1. monoclinic C2H8N2 (P21/c), at 4 GPa: DFT-LDA calculated band-gap energy 4.41 eV
2. Sn4Ta4TeSe3 (I4mm), +2% biaxial strain in the (001) plane: HSE06+D3(BJ) (remark: doubtful) strain energy 8.817 meV/atom
3. tetragonal HfCdGa2 (P4/mmm), on the lattice of HfZnGa2: r2SCAN meta-GGA second-order elastic constant C13 110.4 GPa, second-order elastic constant C33 270.5 GPa, second-order elastic constant C44 73.65 GPa, ν_VRH 0.296, longitudinal sound velocity v_l (polycrystalline) 4.963 km/s, transverse elastic wave velocity in the polycrystal 2.670 km/s
4. orthorhombic ordered Mg0.4Hg0.6Se0.8Te0.2 (Imm2): MACE-MPA-0 (machine-learned potential) lowest zone-center optical phonon frequency (negative if imaginary) 16.13 cm-1
5. monoclinic In3Al3As4P2 (Cm), at 1 GPa: r2SCAN meta-GGA volume per atom 24.3 Å3/atom
6. L12 Fe3Ga: HSE06 hybrid DFT calculated band-gap energy 0.00 eV
7. orthorhombic TiRu4Ge3 (Pmmm): v2-sregTM density of states within about 0.2 eV of the Fermi energy 0.201 states/eV per atom
8. cubic perovskite TlNiF3 (Pm-3m), +2% biaxial strain in the (110) plane: HSE06 hybrid DFT net magnetization 0.00 Bohr magnetons per atom; vs measured: unstrained TlNiF3 (6H, P63/mmc): saturation moment per atom 0.084 μB (77 K)
9. monoclinic Pb2Sn2HgS5 (Cm), +1% biaxial strain in the (001) plane: r2SCAN meta-GGA average electron effective mass 0.33 m_0
10. K2TeBrCl5 (I4mm): GGA-PBEsol calculated minimum direct energy gap 2.543 eV
11. tetragonal Cr2NiPt5 (I4/mmm): GGA-PBEsol transverse elastic wave velocity in the polycrystal 2.676 km/s, elastic Debye temperature θ_D 370.1 K
12. hexagonal La3Ru2NiSn3 (P-62m): GGA-PBEsol enthalpy of formation -0.56 eV atom⁻¹
13. monoclinic GdNbO4, +2% uniaxial strain along [010]: r2SCAN meta-GGA hole effective mass (harmonic mean over directions) 1.660 m_0, highest spin magnetic moment among all atomic sites 6.934 μ_B, strain energy 2.746 meV/atom, uniaxial tensile stress (negative in compression) 3.420 GPa
14. orthorhombic BaSr2Hg4 (Immm), -3% biaxial strain in the (001) plane: HSE06 hybrid DFT density of states within about 0.2 eV of the Fermi energy 0.642 states/eV per atom, strain energy 6.196 meV/atom, mean biaxial stress (tension positive) -1.042 GPa
15. rhombohedral Fe6NO (R-3): PET-OMat-S (machine-learned potential) modulus of rigidity (Hill average) 29.57 GPa, polycrystalline Young's modulus (Hill) 78.35 GPa, second-order elastic constant C11 127.8 GPa, second-order elastic constant C12 77.20 GPa, second-order elastic constant C13 39.34 GPa, second-order elastic constant C33 113.2 GPa
16. VW3Se5Te3 (P3m1): GGA-PBEsol density of states within about 0.4 eV of the Fermi energy 0.547 states/eV per atom, spin polarisation near the Fermi level 10.47 %, highest spin magnetic moment among all atomic sites 1.188 μ_B